| Formula | Symmetry | System | Method | Remark | Result |
|---|---|---|---|---|---|
| IrCp(CO)2 adsorbed on Al/Ir-terminated IrAl(110) | - | - | rev-vdW-DF2 | this method missed its lab check | energy of adsorption (negative = exothermic) -2.86 eV; formation energy relative to Ir(s), CH₄(g), H₂O(g) and H₂(g) 7.47 eV |
| slab of Si(001) with an otherwise unterminated 2×1 surface | - | band of the Ge-H stretch of GeH bonded to three Si (one mode per cell) at the reacting site before the step H* + H* → H2(g) (at neighbouring atoms of two dimers in one row (Si-H and Ge-H)), 2.4 nm² surface cell | rev-vdW-DF2 | - | ⟨d⟩ of the stretching bonds 1.551 Å |
| amorphous InGaZnO_x (In/Ga/Zn molar ratio 2/1/1) | - | O atom (bonded to 2 In and 1 Ga at 1.85 to 2.19 Å), defect-free, melt-quenched sample 7 | r²SCAN with semicore states | such values missed their lab check; a learned potential made the glass | ¹⁷O quadrupole coupling constant (C_Q) 5.20 MHz |
| gas-phase dissociative electron attachment e⁻ + AlMe2(NH3) → AlMe(NH3) + CH3⁻ | - | - | PBE0-D3(BJ)//ωB97X-D3(BJ) | not checked against measurements | thermodynamic threshold energy at 0 K 2.44 eV |
| bare non-crystalline InGaZnO₄ | - | Si atom (bonded to 2 H and N, and to O of the surface) of intact adsorbed SiH3(NiPr2), coverage 0.86 × 10¹⁴ cm⁻² | r²SCAN ΔSCF on r²SCAN+rVV10 geometries | its lab check passed, but had no case like this; one small patch, and a learned potential made the glass; partly dissociated, with a bond stretched by over 18%; at best metastable, as a reacted form is lower; a bond of the surface opens | BE(Si 2p3/2) relative to E_vac of the surface prior to adsorption (single-line experimental calibration) 107.27 eV |
| CH adsorbate layer on the mixed Mo–N termination of β-Mo₂N(001) | - | supercell area of 1.08 nm² | rev-vdW-DF2 | - | eΦ at an adsorbate coverage of 0.9 per nm² 4.10 eV; adsorbate Bader charge, averaged over the adlayer, at 0.9 adsorbates/nm² -1.00 e; eΦ at an adsorbate coverage of 3.7 per nm² 3.82 eV; adsorbate Bader charge, averaged over the adlayer, at 3.7 adsorbates/nm² -1.05 e; eΦ at an adsorbate coverage of 5.6 per nm² 3.65 eV; adsorbate Bader charge, averaged over the adlayer, at 5.6 adsorbates/nm² -1.08 e |
| surface reaction MoI₃_ads → MoI₂_ads + I_ads on single-crystal Mo(321) | - | - | harmonic transition-state theory on RPBE//rev-vdW-DF2 | - | log10(k_rev/s⁻¹) at 300 °C, per site at unit coverages 9.7 |
| an extra Al atom in amorphous Ta2N | - | relaxed from the largest voids, mean over sites | r2SCAN | not checked against measurements; a learned potential made the glass; the glass settled further at some sites | dissolution energy relative to bulk Al 0.03 eV |
| surface reaction NH₂_ads → NH_ads + H_ads on single-crystal Ru(101̄5) | - | - | harmonic transition-state theory on rev-vdW-DF2 | this method missed its lab check on barriers | log10(k1/s⁻¹), forward step, T = 200 °C 3.1; log10(k1/s⁻¹), forward step, T = 300 °C 4.8; log10(k1/s⁻¹), forward step, T = 400 °C 6.1; log10(k_rev/s⁻¹) at 300 °C, per site at unit coverages 3.3 |
| w-aluminum nitride | - | Si on the N site, most stable configuration of each charge state | DD-r²SCAN | not checked against measurements | lowest eigenvalue of the elastic dipole tensor in charge state +1, with the Fermi level at the VBM (positive for lattice expansion) 17.5 eV; intermediate principal component of the defect elastic dipole in charge state +1, Fermi energy at the valence-band maximum, positive for a defect that expands the host 23.5 eV; maximum eigenvalue of the elastic dipole tensor Pij for q = +1 and EF = E_VBM (positive = expansive) 25.8 eV |
| H transport along the Σ7 symmetric tilt grain boundary of fcc Rh (boundary plane (321), tilt axis [1̄11]) | - | - | RPBE | the same calculation in r2SCAN missed its lab check | ΔE_sub of H relative to the most stable H state there 0.73 eV; energy of interstitial H above the most favourable H configuration there 0.00 eV |
| interstitially incorporated Ir in amorphous Cu₅₀Zr₅₀ | - | initial guess: largest voids, structure relaxed, mean across sites | r2SCAN | a learned potential made the glass | Bader charge of Ir at the saddle point of the lowest-barrier hop -1.89 e; QTAIM atomic volume of Ir at the saddle point of the hop with the smallest migration barrier 24.5 Å3; on-site magnetic moment of iridium at the saddle point of the lowest-activation-energy hop 0.0 μB; shortest interatomic distance to Ir at the saddle point of the minimum-barrier jump 2.55 Å |
| F⁻ attack on Ge(OH)₃-Cl in water with cleavage of the Ge–Cl bond | - | 3 additional explicit H₂O, etchant at 1 mol L⁻¹, associative reaction path | PBE0-D3(BJ)/SMD//B3LYP-D4 | this method missed its lab check; the change with temperature is unreliable | log10 of the pseudo-first-order Eyring rate constant per bond in s⁻¹ at 80 °C and 1 mol/L etchant 7.6 |
| F on O's site in amorphous In-Zn oxide (In:Zn = 2:1) | - | at an O site originally bonded to In at 2.13 Å, In at 2.17 Å, In at 2.18 Å, In at 2.24 Å, Fermi level at the conduction band minimum, against ½F2 and ½O2 | HSE06 (relaxed in HSE06) | a learned potential made the glass; not checked against measurements; one site in one model; includes a lasting rearrangement of the glass; the glass itself moved as HSE06 relaxed it | E_form, charge state -1 1.45 eV |
| aqueous Si(OH)F₂-OSi(OH)₃ + HF reaction (Si–O cleavage, SiO₂ cluster model) | - | 3 additional explicit H₂O, etchant at 1 mol L⁻¹, associative reaction path | PBE0-D3(BJ)/SMD//B3LYP-D4 | this method missed its lab check | reactant-complex free energy at 25 °C, referenced to the free reactants 0.2 kJ/mol; ΔG_TS1 relative to the sum of the isolated reactants (Si–F bond making, T = 25 °C) 30.8 kJ/mol; relative Gibbs energy of intermediate 1 (adduct, 25 °C, separated reactants = 0) 5.8 kJ/mol; ΔG‡(TS2, H transfer) measured from the separated reactants at 25 °C 28.8 kJ/mol; G(INT2, adduct) − G(separated reactants) at 25 °C 28.2 kJ/mol; Gibbs free energy of the product complex relative to the separated reactants at 25 °C 16.5 kJ/mol |
| Y–Hg pair (neutral atoms, isolated) | - | lowest-energy state found, ratio of the interatomic potential to the unscreened nuclear repulsion | scalar-relativistic r²SCAN | not checked against measurements | screening function of the repulsive pair potential at 1.4 Å 0.00157; screening function of the repulsive pair potential at 1.5 Å 0.00114; screening function of the repulsive pair potential at 1.6 Å 0.000838; screening function of the repulsive pair potential at 1.8 Å 0.000450; screening function of the repulsive pair potential at 2 Å 0.000234; screening function of the repulsive pair potential at 2.2 Å 0.000112 |
| MoO₂Cl₂ adsorbed on the H-precovered (7.3 nm⁻²), Si-terminated (112) surface of tetragonal MoSi₂ | - | supercell area of 1.24 nm² | r²SCAN+rVV10//rev-vdW-DF2 | the same calculation in rev-vdW-DF2 missed its lab check on clean surfaces; the surface itself rearranges; the layer rearranges into a higher form than its reference, and a lower one may exist; an adsorbed state may be short-lived; it may split as it lands | energy of adsorption (negative = exothermic) -2.92 eV; adsorption energy difference from the bare surface (positive if weaker) 0.33 eV |
| H⁺ fragment ion production via e⁻ + CH₃CHF → CH₃CF + H⁺ + 2e⁻ in the gas phase | - | parent molecule: 1-fluoroethyl radical | B2GP-PLYP-D3(BJ)//ωB97X-D3(BJ) | not checked against measurements | thermodynamic threshold energy at 0 K 17.38 eV |
| alpha-gallium(III) nitride | - | interstitial Co atom, most stable configuration of each charge state | r2SCAN | not checked against measurements | lowest eigenvalue of the elastic dipole tensor in charge state +2, with the Fermi level at the VBM (positive for lattice expansion) 9.5 eV; intermediate principal component of the defect elastic dipole in charge state +2, Fermi energy at the valence-band maximum, positive for a defect that expands the host 17.4 eV; maximum eigenvalue of the elastic dipole tensor Pij for q = +2 and EF = E_VBM (positive = expansive) 17.4 eV |
| OH-terminated amorphous Al₂O₃ (7.2 OH nm⁻²) | - | MoO2Br2 adsorbed on a full inhibitor layer of acetic acid (bound by AcOH + OH* → C2H3O2* + H2O; 5.4 per nm²), surface cell area 1.11 nm² | transition-state theory on ωB97M-V//r²SCAN+rVV10 | not checked against measurements; one patch of a glass that a learned potential made; the reference layer relaxed to a lower form; the slab has a lower form; with estimated vibrations | Arrhenius parameter Ea of molecular desorption at 400 °C 1.05 eV; lg(k_des/s⁻¹), molecular desorption, T = 250 °C 7.5; lg(k_des/s⁻¹), molecular desorption, T = 400 °C 9.8; lg(k_des/s⁻¹), molecular desorption, T = 550 °C 11.2 |
| the gas-phase reaction Sn(OMe)4 + NH3 → Sn(NH2)(OMe)3 + MeOH | - | - | PBE0-D3(BJ) | - | absolute wavenumber of the transition state's imaginary normal mode 1102 cm^-1; transition-state N-H bond length (bond being broken) 1.287 Å; transition-state Sn-O bond length (bond being broken) 2.188 Å; length of the incipient O-H bond at the first-order saddle point 1.209 Å; length of the incipient Sn-N bond at the first-order saddle point 2.136 Å |
| dissociation of gaseous VCl into V and Cl atoms | - | - | ωB97M-V//ωB97X-D3(BJ) | not checked against measurements; a ground state's spin is unsure | bond dissociation energy at 0 K 4.27 eV |
| Ir(111), with a quarter layer of O in fcc hollows (2×2) | - | surface Ir atom (bonded to 9 Ir, and to N of the adsorbate; 1.1 Å below the adsorbate-free surface's top heavy atom) beside intact adsorbed HNMe2, coverage 0.98 per nm² | r²SCAN on r²SCAN+rVV10 geometries | - | ground-state Bader charge of Ir 0.12 e; q_Bader(Ir) with the core hole (hole charge included) -0.05 e |
| monoclinic hafnia | #14 | C on the O site adjacent to C on the O site, charge -1, spin 1/2, on the O site with 4 Hf at a mean 2.20 Å and the O site with 3 Hf at a mean 2.08 Å, about C1 symmetry, nucleus: Hf with 5 O at 2.03 to 2.21 Å and 2 C at 2.14 to 2.17 Å, 2.14 Å from the atom with the most spin | HSE06 | hardly checked against measurements for such a metal; the orbital term is left out, and may be large; the isotropic part lacks core polarization | A_iso(¹⁷⁷Hf) -7.53 MHz; axial hyperfine constant b of hafnium-177 with A∥ = a + 2b 1.26 MHz |